Calculations on Mg6MnAs2 [P-62m] (+1.5% uniaxial strain along [0001]) with LDA yield a net magnetic moment of 0.38 μB/atom.
Calculations on Cu2O [Imma] with PBEsol yield a reflectance at 589 nm of 35.81 %, a refractive index at 589 nm of 3.535, an extinction coefficient at 589 nm of 1.210, a refractive index at 193 nm of 1.449 and an extinction coefficient at 193 nm of 1.118. When Cu2O (cuprite, Pn-3m) is measured, the refractive index is 2.849 (red light).
Calculations on MoCo3Pt4 [I4/mmm] with r2SCAN yield a lattice constant a of 3.801 Å, a lattice constant c of 15.37 Å, a density of 15.75 g/cm³ and a mean distance to the nearest neighbour of 2.680 Å.
Calculations on CuAu-ordered InGaP2 [P-4m2] (-1.2% biaxial strain in the (001) plane) with PBE0@PBE yield a theoretical band gap of 2.49 eV. In the lab, unstrained Ga0.5In0.5P (alloy, F-43m) shows a band gap of 1.9 eV (298 K, direct, random alloy (disordered Ga/In)).